Simulation summary

Formula	Symmetry	Case	Functional	Remark	Result
gaseous MnMe(CO)3	-	name: tricarbonyl(methyl)manganese	PBE0-D3(BJ)//ωB97X-D3(BJ)	a ground state's spin is unsure	S–T gap E_triplet − E_singlet (without ZPVE) -0.04 eV; singlet → quintet electronic energy change ΔE 0.21 eV
Be + Cu system (two neutral atoms in free space)	-	lowest potential curve found, separated-atom asymptote set to zero	scalar-relativistic ωB97M-V	not checked against measurements	interaction potential at an internuclear distance of 0.35 Å 656.0 eV; interaction potential at an internuclear distance of 0.4 Å 469.3 eV; interaction potential at an internuclear distance of 0.45 Å 345.6 eV; interaction potential at an internuclear distance of 0.5 Å 258.0 eV; interaction potential at an internuclear distance of 0.6 Å 145.1 eV; interaction potential at an internuclear distance of 0.7 Å 82.57 eV
am-Al2O3 with 7.2 F per nm² of surface	-	reaction Al* + F* + Si(CH3)3(OCH3)(g) → Al(OCH3)* + SiF(CH3)3(g) at a top Al atom (originally bonded to 2 O and 2 F), simulation cell with a 1.11 nm² cross-section parallel to the surface	ωB97M-V//r2SCAN+rVV10	not checked against measurements; one patch of a glass that a learned potential made; the surface is metastable, as it has a lower form	ΔE_rxn for the ligand-uptake step -0.46 eV
Cu_5 on O-terminated TiN(111), O filling every site of the next N layer	-	most favorable adsorption geometry found, cluster unreacted with the surface	r2SCAN+rVV10	this method missed its lab check; an idealized termination	energy gain per atom on clustering of isolated adatoms (positive if clustering is favourable) 0.65 eV; energy cost of splitting off one atom as an isolated adatom 0.74 eV; energy per atom relative to the bulk metal 1.49 eV; binding energy per atom relative to free atoms (positive = bound) 2.65 eV; E_3 + E_2 − EN (adsorbed clusters, N the total number of atoms) 1.74 eV
Co atom inserted into amorphous CaMgSi2O6	-	q = +3, EF = Eg/2 above the VBM, average of the lowest-energy sites of all cells	DD-PBE0 on r2SCAN geometries	not checked against measurements; a learned potential made the glass	solution energy with a gas-phase Co atom as reference -2.09 eV
a-SiO2 (4.1 OH/nm²)	-	reaction OctSH → C8H17S* + H* (by S-H scission, opening one of the surface's Si-O bonds; OctSH = 1-octanethiol), cell footprint 2.90 nm², gas pressure set to 10 Pa	transition-state theory on r2SCAN+rVV10	this method missed its lab check on sticking probabilities; a lower path may exist; one patch of a glass that a learned potential made; the slab has a lower form; with estimated vibrations	Arrhenius Ea of the reaction from the adsorbed state at 250 °C 1.72 eV; log10 of the forward prefactor in s⁻¹ at 250 °C, with the adsorbed state as the initial state 12.0; log10 of the rate constant from the adsorbed state in s⁻¹ at 250 °C -4.6; lg(k_rev/s⁻¹), T = 250 °C 2.4; log10 of the site-normalised forward rate (s⁻¹) at 250 °C, reverse step neglected -9.9
a-GaZnO (Ga:Zn = 1:5)	-	O vacancy holding one H (charge 0; as H on metal; the missing O was bonded to 4 Zn; nearest metals Zn at 1.7 Å, Zn at 2.1 Å, Zn at 2.2 Å, Zn at 2.7 Å and Ga at 3.2 Å)	r2SCAN	not checked against measurements; a learned potential made the glass; it may ionize in a larger cell; this form is never the stable one in HSE06	square root of the second central moment of the full EPR spectrum due to In, Ga and H hyperfine interactions 3.4 mT; second-moment width √M2 of the full In, Ga and H ESR hyperfine envelope omitting the nucleus with the largest share of M2 2.1 mT; effective fraction of the ~150-atom cell over which the spin is delocalised (participation ratio) 0.065
amorphous SiC:H dielectric whose H atomic fraction is 42% (represented by Si40C44H60)	-	reaction Si-Si + HF → Si-F + H-Si of one molecule with one Si-Si bond, attack on Si bonded to 3 C and 1 Si at one representative 2.48 Å bond, displacing Si bonded to 3 C and 1 Si at 99°, 107° and 110° to the breaking bond	transition-state theory on r2SCAN+rVV10	not checked against measurements; the glass is a bond-switching model; other bonds change too; the highest of 2 saddles; no tunnelling or back reaction	common logarithm of the preexponential factor A in s⁻¹ (T = 900 °C, zero-point contribution included) 12.3
C54 titanium disilicide	Fddd	arsenic atom occupying a silicon lattice site next to a vacant silicon site (As_Si–Vac_Si), lowest-energy structure on the migration pathway	PBEsol	a rival form or path lies close; not checked against measurements	defect relaxation volume 0.5 Å³
bare Ru(0001)	-	reaction RuO4 → RuO3* + O* at a full inhibitor layer of aniline (bound by aniline → C6H6N* + ½ H2; 1.9 per nm²), less one molecule per cell,, 1.57 nm² cell	rev-vdW-DF2//r2SCAN+rVV10	not checked against measurements; its electronic state is in doubt	reaction energy to the adsorbed products, relative to the separated reactants -4.78 eV
a-InGaZnO4 model prepared by cooling at 270 K/ps	-	O atom (neighbours Ga at 1.88 Å (which has 4 O), Ga at 1.89 Å (4 O), Ga at 2.01 Å (4 O); 2.16 Å from the defect) at an O vacancy holding one H (charge +1; as H on metal; the missing O was bonded to 2 In and 2 Ga; nearest metals Ga at 1.8 Å, In at 2.1 Å, Ga at 2.3 Å, In at 2.5 Å and In at 3.6 Å)	HSE06 on r2SCAN geometries	such values missed their lab check; a learned potential made the glass	¹⁷O quadrupolar coupling constant C_Q 5.88 MHz; electric field gradient asymmetry parameter 0.37
gas-phase dissociation AlCl(NEt2)⁻ → Al(NEt2) + Cl⁻	-	-	ωB97M-V//ωB97X-D3(BJ)	not checked against measurements	reaction energy for dissociation at 0 K 1.49 eV
amorphous In-Ga-Zn oxide (In:Ga:Zn = 1:1:2)	-	O atom (bonded to 1 In, 1 Ga and 2 Zn; to 1 In, 1 Ga and 1 Zn without the defect; 3.31 Å from the defect) at an O vacancy (charge +2; the missing O was bonded to 2 Ga and 1 Zn; nearest metals Ga at 2.1 Å, Zn at 2.4 Å, Zn at 3.1 Å, Ga at 3.2 Å and Zn at 3.5 Å)	LAK on r2SCAN geometries	such values missed their lab check; a learned potential made the glass	¹⁷O quadrupolar coupling constant C_Q 3.82 MHz
bare TiN(100) against amorphous SiO2 terminated by 4.1 OH per nm²	-	initial uptake of bis(tert-butylimido)bis(dimethylamido)molybdenum after the inhibitor trimethoxy(propyl)silane (100 Pa; a layer with a one-molecule gap in each cell wherever it stays), precursor supplied at 10 Pa	transition-state theory on rev-vdW-DF2//r2SCAN+rVV10 (no better than guessing on published processes)	this method missed its lab check on sticking probabilities; first steps on ideal surfaces, not a film's selectivity; one patch of a glass that a learned potential made; the slab has a lower form; this approach missed its lab check on selectivity; uptake on SiO2 may be too high; uptake on TiN(100) may be too high	log₁₀(r(TiN(100))/r(SiO2)), T = 150 °C 0.0; log₁₀(r(TiN(100))/r(SiO2)), T = 250 °C 0.0; log₁₀(r(TiN(100))/r(SiO2)), T = 350 °C 0.0
Mn + Cs system (two neutral atoms in free space)	-	head-on impact, CM-frame energies, lowest electronic state obtained	scalar-relativistic r2SCAN	not checked against measurements	minimum approach distance at an energy of 1 eV 2.419 angstrom; minimum approach distance at an energy of 3 eV 2.051 angstrom; minimum approach distance at an energy of 10 eV 1.700 angstrom; minimum approach distance at an energy of 30 eV 1.412 angstrom; minimum approach distance at an energy of 100 eV 1.112 angstrom; minimum approach distance at an energy of 300 eV 0.868 angstrom
β-trisilicon tetranitride	-	rhodium atom occupying a silicon lattice site (Rh_Si), charge +1, atom: N with 2 Si at 1.75 to 1.76 Å and 1 Rh at 1.82 Å, 1.8 Å from the defect	r2SCAN ΔSCF	such values missed their lab check; less sure, as charge may have moved towards the hole	N 1s BE shift referenced to the same crystallographic site in the pristine host 1.08 eV; N 1s core-level binding energy shift relative to the average over N sites in the perfect crystal 0.78 eV; final-state contribution to the N 1s core-level shift relative to the same site in the perfect crystal -1.23 eV
molybdenum (Mo)	Im-3m	vacancy-trapped fluorine, fluorine with 5 Mo in its first coordination shell	r2SCAN	-	d_min(F-Mo) 2.17 angstrom; off-center displacement of F from the vacancy at the nearest ideal Mo site 1.07 angstrom
HfI4 adsorbed on bare monoclinic WO3(001)	-	coverage 0.92 per nm², intact	RPBE-D3//r2SCAN+rVV10	not checked against measurements	binding energy to the surface (negative if bound) -1.24 eV
Si(100)(2×1)-H (one H atop each dimer atom) with 5.1 I per nm² substituted for H	-	simulation cell with a 1.18 nm² cross-section parallel to the surface	r2SCAN+rVV10	-	q_Si from Bader analysis before modification, averaged over surface Si that will bond to 1 added I 0.68 e; mean QTAIM (Bader) atomic charge of surface Si in the modified surface, 1 added I attached 0.44 e; initial mean bond distance to back-bonded Si neighbours, intact bonds, for surface Si that takes up 1 added I 2.373 angstrom; mean Si–Si back-bond length after modification, intact back bonds of surface Si bonded to 1 added I 2.377 angstrom
Pb-doped Sr2TiO4 (Ruddlesden-Popper phase, 1 Sr replaced per 4 formula units)	-	stress-free, space group Cm	r2SCAN+rVV10	not checked against measurements	maximum atomic displacement of O relative to its ideal position 0.18 angstrom
monoclinic (P21/c) ZrO2 with Y on 6.25% of the cation sites and compensating vacancies on 1.56% of the O sites	-	clamped to the polar phase's (001) plane at +1% biaxial strain, in its own lowest orientation, one quasi-random Zr30Y2O63 cell	HSE06 on r2SCAN+rVV10 geometries	not checked against measurements	highest occupied electronic level measured from that of the polar Pca2_1 film, with energies lined up at the anions -0.07 eV; CBM relative to the polar Pca21 film's CBM, anion-aligned 0.28 eV
electron-induced dipolar dissociation of gaseous Zn(OH)2 into Zn(OH)⁺ and OH⁻	-	-	B2GP-PLYP-D3(BJ)//ωB97X-D3(BJ)	not checked against measurements	thermochemical onset at 0 K 11.10 eV
tetragonal lead(II) titanate	-	phosphorus interstitial (P_i)	r2SCAN with HSE06 band edges	a lower state may be missing	highest thermodynamically stable charge state 5 e; minimum stable charge q_min -1 e
4-cation-layer brookite TiO2(001) slab in vacuum	-	orientation given in the axes of a 9.2 × 5.4 × 5.1 Å cell, both faces clean	r2SCAN+rVV10	not checked against measurements	surface stress f along the 5.44 Å cell axis (f > 0 for tension) 1.80 N/m; surface stress perpendicular to the 5.44 Å cell edge (tensile positive) 1.40 N/m; shear surface stress along the 5.44 Å cell edge (absolute value) 0.01 N/m
clean (100) surface of tungsten	-	one impact of a neutral 8 eV He atom, incidence ⊥ surface, top-layer W 0.93 Å off the incident axis, another W 1.44 Å off it at depth 1.5 Å, slab T = 0 K, depth from the top host atom (+ below, − above)	r2SCAN molecular dynamics	one trajectory, not a mean	depth of the incident particle at 0.7 fs -3.37 angstrom; depth of the incident particle at 4 fs -2.72 angstrom; depth of the incident particle at 7.3 fs -2.07 angstrom; depth of the incident particle at 10.7 fs -1.42 angstrom; depth of the incident particle at 14.7 fs -0.84 angstrom; depth of the incident particle at 15.4 fs -0.78 angstrom
ligand dissociation step Al(L)I* → AlI* + L* (L = N,N'-dimethylacetamidinate) on the Al/Ir-terminated IrAl(110) slab	-	Me-amd: N,N'-dimethylacetamidinate	r2SCAN+rVV10//rev-vdW-DF2	the same calculation in rev-vdW-DF2 missed its lab check; DFT didn't follow the whole path	activation energy from the adsorbed reactant 0.72 eV
the gas-phase reaction CHICO → CHI + CO	-	-	r2SCAN-D4//PBE0-D3(BJ)	not checked against measurements; a ground state's spin is unsure	reaction enthalpy at 298 K 298.6 kJ mol⁻¹
PtAl	P213	0.2 at% Al above stoichiometry	PBEsol + dilute-defect thermodynamics	the same calculation in r2SCAN missed its lab check on diffusion in compounds; a lower path may exist	total effective activation energy for diffusion by vacancy pairs (divacancies) at 300 °C, formation plus migration 4.23 eV
amorphous In-Ga-Zn oxide (In:Ga:Zn = 2:1:1)	-	O atom (bonded to 3 In; 3.24 Å from the defect) at an O vacancy (charge +2; the missing O was bonded to 2 In and 1 Ga; nearest metals In at 2.3 Å, Ga at 2.4 Å, In at 2.4 Å, In at 2.7 Å and Ga at 3.5 Å)	r2SCAN	not checked against measurements; a learned potential made the glass; includes a lasting rearrangement of the glass; without the cell's charged background, about 0.2 eV higher per unit of positive charge; with the core hole its sign may differ	initial-state O 1s binding energy relative to the average for oxygen in the defect-free film -0.59 eV; ΔEB(O 1s, initial state) with respect to the same site in the defect-free cell -0.09 eV
an isolated pair of neutral Pd and Te atoms	-	lowest electronic state found, relative to the separate atoms	scalar-relativistic LDA	not checked against measurements	interaction potential at an internuclear distance of 0.8 Å 655.2 eV; interaction potential at an internuclear distance of 0.9 Å 411.2 eV; interaction potential at an internuclear distance of 1 Å 263.9 eV; interaction potential at an internuclear distance of 1.1 Å 169.2 eV; interaction potential at an internuclear distance of 1.2 Å 107.3 eV; interaction potential at an internuclear distance of 1.3 Å 67.52 eV
the gas-phase ion-pair formation e⁻ + CoOCl2 → CoCl2⁺ + O⁻ + e⁻	-	-	CCSD(T)//ωB97X-D3(BJ)	not checked against measurements; some of this molecule's thresholds have a large triples correction	thermochemical onset at 0 K 11.22 eV
wurtzite Al0.67Sc0.33N with Mg on 8.33% of the cation sites and Si on 8.33% of the cation sites	-	stress-free, one quasi-random Al24Sc16Si4Mg4N48 cell, single domain	LDA	not checked against measurements	stiffness coefficient C11 296 GPa; stiffness coefficient C12 154 GPa; stiffness coefficient C13 138 GPa; stiffness coefficient C33 162 GPa; stiffness coefficient C44 98 GPa